{"compound": "spinel CdAl2O4", "method": "a calculation of effective masses (r2SCAN on HSE06's structure, without spin-orbit coupling)", "mean hole mass [mₑ]": 1.53, "density-of-states mass of the electrons [mₑ]": 0.34, "electron mass in the lightest direction [mₑ]": 0.35, "electron mass in the heaviest direction [mₑ]": 0.35, "electrons' distance to the next band at their edge [eV]": 4.28, "density-of-states mass of the holes [mₑ]": 7.73}
{"compound": "orthorhombic ThBeC", "space_group": "Cmcm", "method": "r2SCAN+rVV10", "density [g/cm³]": 8.42, "energy above competing phases [meV/atom]": 33, "cohesive energy [eV/atom]": 6.30, "states at Fermi level [per eV per atom]": 0.41}
{"compound": "tetragonal Tl4SiO4", "space_group": "I41/a", "method": "DFT-r2SCAN", "density [g/cm³]": 7.34, "energy above competing phases [meV/atom]": 20, "cohesive energy [eV/atom]": 4.23}
{"compound": "tetragonal HfMoP", "space_group": "I4/mmm", "method": "DFT-r2SCAN", "formation energy [eV/atom]": -0.82}
{"compound": "monoclinic ZrGe2O6", "space_group": "C2", "method": "DFT-r2SCAN", "volume [Å³/atom]": 16.3}
{"compound": "tetragonal SrPt3Sb", "space_group": "I4mm", "method": "DFT-r2SCAN", "formation energy [eV/atom]": -0.71}
{"compound": "orthorhombic HgPb5Bi2", "space_group": "Pmmm", "method": "r2SCAN+rVV10", "magnetic moment [μB/atom]": 0.00}
{"compound": "cubic TiW", "space_group": "Fd-3m", "method": "DFT-r2SCAN", "formation energy [eV/atom]": -0.02}
{"compound": "K2CrCl6", "space_group": "I4/mmm", "method": "DFT (LDA)", "depth of absorption at 30.4 nm by TDDFT [nm]": 82.0, "depth of absorption at 58.4 nm by TDDFT [nm]": 9.3, "reflectance at 30.4 nm by TDDFT [%]": 0.52, "reflectance at 58.4 nm by TDDFT [%]": 8.9, "depth of absorption at 30.4 nm over that at 58.4 nm": 8.8}
{"compound": "orthorhombic TiIrGe", "space_group": "Pnma", "system": "element: Ge", "method": "a learned potential, harmonic, on a structure that the potential relaxed and DFT didn't", "lowest optical phonon at Γ (negative if imaginary) by a learned potential [cm⁻¹]": 76, "highest phonon at Γ without the LO shift by a learned potential [cm⁻¹]": 304, "lowest phonon among the waves that double the cell (negative if imaginary) by a learned potential [cm⁻¹]": 54, "most imaginary phonon (negative, or 0 if there is none) by a learned potential [cm⁻¹]": 0, "top of the phonon spectrum by a learned potential [cm⁻¹]": 307, "mean phonon frequency by a learned potential [cm⁻¹]": 182}
{"compound": "rhombohedral NaZn2ScO4", "space_group": "R-3m", "system": "temperature: 300, carriers: electrons, doping: 19", "method": "AMSET in r2SCAN", "mobility of electrons at 300 K by AMSET [cm²/(V s)]": 145, "Seebeck coefficient with 10¹⁹ electrons per cm³ at 300 K by AMSET [μV/K]": -138}
{"compound": "BiAlTe", "space_group": "P3m1", "method": "r2SCAN+D4", "computed band gap [eV]": 0.22}